According to DFT (PBEsol), a (11-20)-oriented SnSi2Ge3 surface [#156] (8.1 Å film, hydrogen-capped) has a theoretical energy band gap of 1.11 eV.
At the DFT (PBE) level, B33 NiTi [Cmcm] shows a theoretical energy band gap of 0.00 eV. In experiments on NiTi (phase not stated), the band gap is 0 eV (metallic, no gap).